Calculated properties

B2 Ba1 Ir1 Rh1 [I-4m2]
functional: r2SCAN+SOC
average DOS within approximately ±0.2 eV of the Fermi level: 0.219 states/eV per atom

(10-10)-oriented N2 Ti1 Zr1 surface [P-3m1], 3.6 Å film
functional: r2SCAN
average DOS within approximately ±0.2 eV of the Fermi level: 0.600 states/eV per atom

LaIrGa3 [I4mm], (100) surface, 6.4 Å film
functional: SCAN+rVV10
remark: doubtful
average DOS within approximately ±0.2 eV of the Fermi level: 0.653 states/eV per atom

(100)-oriented Fe1 Ru3 Sc4 surface [I4/mmm], 6.7 Å film
functional: PBEsol
average DOS within approximately ±0.2 eV of the Fermi level: 1.270 states/eV per atom
spin polarization near the Fermi level: -40.10 %
largest atomic spin magnetic moment: 2.397 Bohr magnetons

(001)-oriented Cu2 Ge1 Pd6 surface [C2/m], 15.4 Å film
functional: HSE06
average DOS within approximately ±0.2 eV of the Fermi level: 0.286 states/eV per atom

(10-10)-oriented Al2 Cu4 Zn3 surface [P-3m1], 7.2 Å film
functional: PBEsol
remark: doubtful: the cells may differ in a second way, such as a distortion that only some of them made, so their differences needn't come from the stated change
average DOS within approximately ±0.2 eV of the Fermi level: 0.284 states/eV per atom

B2 C1 Rh2 Y1 [I4/mmm]
functional: rev-vdW-DF2
average DOS within approximately ±0.2 eV of the Fermi level: 0.343 states/eV per atom

Be2 Hf1 [P6/mmm]
functional: r2SCAN
average DOS within approximately ±0.2 eV of the Fermi level: 0.487 states/eV per atom
mean Fermi velocity ⟨vF⟩: 5.577 10⁵ m/s

Al8 Mo2 Nb1, thin film exposing the (100) face, about 14 Å thick (on the ordered crystal's own axes), with Co for the outermost Al
functional: HISS
average DOS within approximately ±0.2 eV of the Fermi level: 0.229 states/eV per atom
spin polarization near the Fermi level: 36.26 %
largest atomic spin magnetic moment: 1.771 Bohr magnetons

(010)-oriented In1 Sn5 surface [Cmmm], 14.4 Å film
functional: BEEF-vdW
remark: doubtful
average DOS within approximately ±0.2 eV of the Fermi level: 0.504 states/eV per atom

(100)-oriented Al1 Ca1 Pt1 surface [Pnma], 10.6 Å film
functional: r2SCAN
remark: doubtful
average DOS within approximately ±0.2 eV of the Fermi level: 0.565 states/eV per atom

Rh2 Sr1 Zn1, thin film exposing the (11-20) face, about 11 Å thick (on the ordered crystal's own axes), with Co for the outermost Rh
functional: PBEsol
average DOS within approximately ±0.2 eV of the Fermi level: 0.920 states/eV per atom
spin polarization near the Fermi level: -52.52 %
largest atomic spin magnetic moment: 1.595 Bohr magnetons